| compound | theory | remark | result |
|---|---|---|---|
| crystalline Nb3TiC4 on amorphous HfO2 | r2SCAN | a learned potential made the glass; this method failed its lab check | effective work function of the metal on the dielectric 3.994 eV |
| Fm-3m TiC(100) on Cmcm LaRh(010) | r2SCAN+rVV10 | - | interface separation energy 1.99 J/m²; shortest distance across the interface 2.06 Å; contact potential difference Φ(film) − Φ(substrate) 1.67 eV |
| chromium(110)–palladium silicide (11−21) (Fe2P type) interface | r2SCAN+rVV10 | - | work of interfacial separation per unit area 3.56 J/m²; interfacial work of adhesion (bounded above by 2γ of the metal) 3.56 J/m²; interfacial separation 1.92 Å |
| Ti2GaC(0001) (P63/mmc) grown on Pd3Sn(111) (Pm-3m) | r2SCAN+rVV10 | - | interface separation energy 4.19 J/m²; shortest distance across the interface 2.45 Å; contact potential difference Φ(film) − Φ(substrate) 0.02 eV |